Simulation summary

amorphous InGaZnO4 generated with a cooling rate of 270 K/ps, O atom (bonded to 2 In and 2 Zn; 2.85 Å from the defect) at interstitial H (charge +1; as a hydroxyl; nearest metals Zn at 2.3 Å, In at 2.6 Å, Ga at 2.6 Å, Zn at 2.7 Å and In at 3.0 Å)
functional: HSE06 on r²SCAN geometries
remark: such values missed their lab check; a learned potential made the glass
NQCC C_Q for ¹⁷O: 2.48 MHz

TiO2:Al,Ta (rutile, 1 Al_Ti + 1 Ta_Ti in 8 f.u.), lowest arrangement found, (110) film at +2% biaxial strain, space group P1, the ideal rutile cell's axes a ≤ b
functional: LDA
remark: not checked against measurements; for one orientation of the dopants; undoped rutile TiO2 comes out much too soft; includes local shifts around the defects
average Ti polar off-centering along a: 0.027 Å
average b-axis polar displacement of titanium atoms: 0.046 Å
mean Ti polar displacement ⟨uc⟩: 0.050 Å

OH-terminated α-cristobalite SiO2(101) (4.9 single silanols/nm²), etch step (*CH2)(*O)2SiF + H2O(g) → (*O)2SiF(OH) + *CH3 (H2O breaking the Si-C back bond; CH2 in place of one of the site's O neighbours), 1.63 nm² cell
functional: RPBE//r²SCAN+rVV10
remark: not checked against measurements
ΔE_ads before reaction (negative if bound): -0.29 eV
ΔE_rxn (separated reactants → product): 0.75 eV

Si2N2O [Cmc21], B on Si's site, charge 0, spin 1/2, about C1 symmetry, nucleus: Si with 1 O at 1.61 Å and 3 N at 1.69 to 1.81 Å, 1.81 Å from the atom with the most spin, mean of 2 alike
functional: HSE06
remark: the isotropic part lacks core polarization
smallest-magnitude principal value of the ²⁹Si hyperfine tensor: 26.5 MHz
intermediate-magnitude principal value of the ²⁹Si hyperfine tensor: 26.8 MHz
silicon-29 hyperfine interaction along the principal axis of strongest coupling: 27.5 MHz

gas-phase reaction Pt(hfac)2 + H2O → Pt(OH)(hfac) + Hhfac, hfac: hexafluoroacetylacetonato
functional: ωB97M-V//PBE0-D3(BJ)
remark: not checked against measurements
enthalpy of reaction at 298 K: 214.1 kJ mol⁻¹
ΔG (298 K, 1 bar): 189 kJ mol⁻¹
ΔG (500 K, 1 bar): 171 kJ mol⁻¹
ΔG (700 K, 1 bar): 153 kJ mol⁻¹

wurtzite Al0.75Sc0.25N co-doped with Zn (4.17% of cation sites) and Hf (4.17% of cation sites), stress-free, one quasi-random Al32Sc12Hf2Zn2N48 cell
functional: r²SCAN+rVV10
remark: this method missed its lab check
high-frequency dielectric constant perpendicular to the c axis: 4.99
electronic contribution-only relative permittivity ε∞,33, 3 ∥ c: 5.23

otherwise clean GaAs(110) surface, reaction CH3* + H* → CH4(g) (recombinative desorption) at two bonded surface atoms (Ga-CH3 and As-H), 1.35 nm² cell
functional: r²SCAN+rVV10
ZPE correction to Ea: -0.07 eV
difference in zero-point energy between the separated products and the reactant state (products minus reactant): 0.03 eV

indium gallium oxide (amorphous, 1 In per 1 Ga), O atom (neighbours Ga at 1.87 Å (which has 4 O), In at 2.19 Å (5 O), In at 2.26 Å (4 O), In at 2.65 Å (6 O); 3.09 Å from the defect) at an O vacancy (charge +1; the missing O was bonded to 2 In and 1 Ga; nearest metals Ga at 1.7 Å, In at 1.9 Å, In at 2.7 Å, Ga at 3.1 Å and Ga at 3.3 Å)
functional: r2SCAN
remark: a learned potential made the glass; this form is never the stable one in HSE06
integrated s spin density within the atom's PAW sphere: 0.007 electrons
p-orbital spin population in the atom's PAW sphere: 0.090 electrons

wurtzite GaN co-doped with Zn (16.7% of cation sites) and Hf (16.7% of cation sites), stress-free, one quasi-random Ga32Zn8Hf8N48 cell
functional: PBEsol
remark: not checked against measurements
thickness-mode electromechanical coupling coefficient kt²: 7.1 %

gaseous Al(SH)⁺, doublet, cation of: (sulfanyl)aluminium
functional: ωB97X-D3(BJ)
net Hirshfeld charge on the Al atom: 0.87 e
Hirshfeld (stockholder) charge of the sulphanyl (SH) ligand: 0.13 e
Hirshfeld spin density on Al: 0.74
Hirshfeld spin population on the sulfanyl ligand: 0.26

O-site F dopant in amorphous InGaZnO (In/Ga/Zn = 2/1/1), at an O site originally bonded to Ga at 1.83 Å, Ga at 1.84 Å, Zn at 2.03 Å, Fermi level at the conduction band minimum, against ½F2 and ½O2
functional: DD-PBE0
remark: a learned potential made the glass; not checked against measurements; one site in one model
formation energy at charge +1: -0.61 eV

Ag-doped Σ3 (111)[1-10] symmetric tilt grain boundary of fcc Cu, most stable site, one solute atom per 0.66 nm²
functional: r2SCAN
shortest Ag–Cu interatomic distance involving the solute: 2.58 Å
net Bader charge of the Ag solute: -0.17 e
site volume of the Ag solute from Voronoi tessellation: 12.3 Å³